Computed values

MgZrRh4Zn2 (space group P4/mmm) by r²SCAN → reflectivity (450 nm) 52 %, reflectivity (550 nm) 53 %, reflectivity (633 nm) 56 %, reflectivity (650 nm) 55 %
Zr3Ir2Zn (space group P4/mmm) by r²SCAN → 400–700 nm absorption cross section per volume of a sphere in water in the small-particle limit 17 μm²/μm³, 700–1350 nm absorption cross section per volume of a sphere in water in the small-particle limit 4.4 μm²/μm³
Ba3Zn2Sn7 (space group #65) by r²SCAN → plasma energy 3.25 eV, Fermi velocity vF (rms) 5.73 ×10⁵ m/s, interconnect figure of merit ρλ 29.4 ×10⁻¹⁶ Ω m², smallest principal plasma frequency 2.35 eV, largest principal plasma frequency 3.72 eV, resistivity–mean free path product along the best axis 23.4 ×10⁻¹⁶ Ω m²
Mg5IrAg4 (space group #123) by r²SCAN → D(EF) 0.29 per eV per atom